Formula  Space group  Case  Functional  Remark  Result  expt.
3R-WS2  R3m  -  Boltzmann equation in r2SCAN+rVV10  -  fractional contribution of intermode tunnelling to κph at T = 300 K from the phonon Boltzmann equation in r2SCAN 0.00 %; max/min LTC anisotropy at 300 K (DFT-r2SCAN + BTE) 73.64; κ_lat along the lowest-conductivity axis (T = 300 K, BTE, r²SCAN) 2.68 W/mK; average phonon linewidth-to-frequency ratio at 300 K from the Boltzmann transport equation with r2SCAN 0.10 %; mean phonon thermal conductivity κph at 300 K calculated using r2SCAN with van der Waals corrections 132.7 W/mK  WS2 (P63/mmc): thermal conductivity 53 W/(m K) (bilayer)
La2GeI2  R-3m  -  r2SCAN+D4  -  bulk modulus B 21 GPa  -
V4Mo2C5  C2/m  -  PBEsol  -  crystallographic density Dx 6.85 g/cm³; ΔE vs. competing phases 53 meV per atom; density of states at the Fermi energy 0.52 per eV per atom  -
ErRu2Si2  I4/mmm  (001) surface plane  r2SCAN  -  E_vac − EF 2.58 eV  -
Mg2Ni9Zn2Ga6  R-3m  -  phonons alone in r2SCAN, at 300 K  -  electron mean free path λ at 300 K (r2SCAN) 11.7 nm  -
Nb6PbTe  P4/nmm  -  a learned potential, on a structure that the potential relaxed and DFT didn't  -  mean atomic volume of the structure optimised with a machine-learned potential and not with DFT 19.71 A^3/atom; energy of formation ΔEf from a machine-learned interatomic potential at the geometry optimized with that potential rather than DFT -0.104 eV per atom; MLIP energy above competing phases (MLIP-relaxed structure, no DFT relaxation) 36 meV per atom  -
TiAs2Se2  R-3m  -  rev-vdW-DF2  -  crystallographic density Dx 5.36 g/cm³; ΔE vs. competing phases -5 meV per atom; density of states at the Fermi energy 0.31 per eV per atom  -
K3Ba2Bi5O15  R-3m  -  r2SCAN+rVV10  -  width of the transparency window above the lowest plasmon 0.30 eV; hyperbolic bandwidth 0.00 eV; CIELAB chroma 4; perceptual lightness L* 38; redness (a*) -3; b* value -4  -
AcZrNbO6  P312  -  PBE0  without LO-TO splitting  top zone-centre optical mode 736 cm-1  -
Zr2N  P42/mnm  -  PBEsol  -  average volume per atom 15.7 A^3/atom  -
ZnBeO2  P41212  -  r2SCAN  -  crystallographic density Dx 4.75 g/cm³; ΔE vs. competing phases 57 meV per atom; crystal binding energy relative to isolated atoms 4.99 eV per atom  -
AlMoO3  P21/m  -  HSE06 with independent particles  -  Abbe number from the HSE06 band structure 18.8; ion-clamped IPA dielectric constant computed on HSE06 bands 3.93; absorption coefficient α at λ = 193 nm from the HSE06 band structure 4.27 per μm  -
Cs9AuO  Cmmm  wavelength: 633, thickness: 10  r2SCAN, from the optical spectrum  -  plasma frequency ωp of the free electrons 1.67 eV  -
α-quartz SiO2  P3121  temperature: 600  r2SCAN  -  phonon thermal conductivity along the c axis at 600 K from r2SCAN Boltzmann transport calculations 4.53 W/mK  -
perovskite LaLuO3  -  -  HSE06  -  clamped-ion dielectric permittivity ε(∞) 4.06; frequency of the lowest Γ-point optical mode 75 cm-1; maximum zone-center phonon frequency with LO-TO splitting 632 cm-1  -
BeSiAs2  P-4m2  start: r²SCAN  G₀W₀@r2SCAN  -  lowest direct QP gap from one-shot GW starting from r2SCAN 1.87 eV; energy difference between the lowest direct and fundamental quasiparticle gaps (G₀W₀, r²SCAN starting point) 0.24 eV  -